First-principles data

crystal, symmetry, case, theory, remark, density of electronic states g(E) within roughly 0.4 eV on either side of the Fermi level [states/eV per atom]
Ba4SrB3N6, Im-3m, "point defect Ca_Ba, sublattice concentration 1/8", DFT-PBEsol, -, 0.430
Pt8Al21, I41/a, "Ga substituting for Pt (10-fold site), 1 in 16", r2SCAN-L, -, 0.225
Sn2Si6C7Ge, Cm, "neutral Si vacancy (site 3 of 6), 32-atom cell", hybrid DFT (HSE06), "doubtful: the cell, or its vacuum, may be too small for this result", 0.166
ZrTiNbN3, I4mm, "neutral point defect V_Nb, simulation box of 30 atoms", optB88-vdW, -, 0.331
Ba2Mg3Ag, R-3m, "point defect Cs_Ba, sublattice concentration 1/8", r2SCAN+SOC, -, 0.785
MgTiGa2, P4/mmm, "neutral Ti vacancy, 32-atom cell", DFT (r2SCAN), -, 0.393
MgRh6SiAs3, P-6m2, "point defect Cd_Mg, doped with 25% cadmium", DFT (r2SCAN), -, 0.436
Ta7Nb9, Pm-3m, "neutral Ta vacancy (site 3 of 3), 32-atom cell", OFR2, -, 1.222